Formula & Symmetry & Case & Method & Remark & top zone-centre optical mode [cm^-1] \\
\hline
Hg$_{2}$SnGeP$_{4}$ & I-4 & - & SevenNet-0 (machine-learned potential) & without LO-TO splitting & 322 \\
Ti$_{2}$PtAg intermetallic & P4/mmm & - & MACE-MPA-0 (machine-learned potential) & without LO-TO splitting & 226 \\
Sn2Cd3SeTe4 & R-3m & - & rVV10 & without LO-TO splitting & 132 \\
NiPt$_{5}$Fe$_{2}$ intermetallic & I4/mmm & biaxial ε$_{∥}$ = -2.4%, (001) plane & r2SCAN & without LO-TO splitting & 238 \\